Tl2ZrBr6 (C2/m)
functional: r2SCAN
m_e*: 1.59 m_0

In2S2BrI (Pmm2)
functional: r2SCAN+rVV10
remark: doubtful
m_e*: 0.79 m_0

MgCu2SnTe3Se (Cm)
functional: SCAN
remark: doubtful: the gap is so narrow that the bands may be inverted
m_e*: 0.05 m_0

Ba3MgO4 (Cmmm)
functional: LDA (VWN)
m_e*: 0.57 m_0

Mg2Zn4S2TeSe3 (C2)
functional: optB88-vdW
m_e*: 0.14 m_0

LaNbSe4 (C2/c)
functional: mTASK
m_e*: 0.39 m_0

Pb2Sb2O4BrCl (Amm2)
functional: rSCAN
m_e*: 0.33 m_0

CdHgZn2Te4 (Cm)
functional: r2SCAN
m_e*: 0.08 m_0

BaMgO2 (P4/nmm)
functional: LDA
m_e*: 0.48 m_0

Mg3Hg2ZnS6 (P3m1)
functional: LDA
m_e*: 0.13 m_0

RbSnInBr6 (P312)
functional: HSE06
m_e*: 0.87 m_0

HfTeSe2S2 (P-1)
functional: rVV10
remark: doubtful
m_e*: 0.14 m_0

Al5P4As (I-4m2)
functional: PBEsol
remark: doubtful
m_e*: 0.32 m_0

K2SrSnS4 (I-42m)
functional: r2SCAN
m_e*: 0.43 m_0

CdAt2 (R-3m)
functional: r2SCAN+SOC
m_e*: 0.12 m_0

Ba2B2S5 (P1)
functional: PBEsol
m_e*: 1.65 m_0

CaSbNO2 (Ima2)
functional: PBEsol
m_e*: 0.38 m_0

SrCrO4 (I4_1/amd)
functional: LDA
m_e*: 1.44 m_0

KNaZnS2 (C2/c)
functional: HSE06
m_e*: 0.29 m_0

Ca2BiIO6 (R3)
functional: LAK
m_e*: 0.68 m_0

Pb2AlTaO6 (Fm-3m)
functional: LDA
m_e*: 0.26 m_0

Ag2CaGeCl6 (R3)
functional: HSE06
m_e*: 1.81 m_0

Rb2Au2Se3S (Amm2)
functional: WC
m_e*: 0.68 m_0

LuCuO2 (R-3m)
functional: PBEsol
m_e*: 0.65 m_0

BAl2PAs2 (I-4m2)
functional: PBEsol
m_e*: 0.37 m_0

AuNbF6 (Fm-3m)
functional: PBEsol
m_e*: 0.80 m_0

Fr2CsRbPt2H4 (Amm2)
functional: HISS
m_e*: 0.44 m_0

BiSb5WO12 (P1)
functional: PBEsol
remark: doubtful
m_e*: 0.82 m_0

ZrTe2S6 (C2/m)
functional: HSE06+D3(BJ)
m_e*: 0.55 m_0

MgCd2S2Se (I-4m2)
functional: r2SCAN+D3(BJ)
m_e*: 0.18 m_0

TiSiO4 (F-43m)
functional: PBEsol
m_e*: 3.57 m_0

Ga2InAsS3 (Cm)
functional: MGGAC
m_e*: 0.23 m_0